Pb₅SSe₄ [Immm, #71] by SevenNet-l3i5 (machine-learned potential) => volume 29.5 Å³ per atom
Ba₄MgIn [P4/mmm, #123], (110) surface, film thickness 9.0 Å by r2SCAN+SOC => calculated E_g 0.00 eV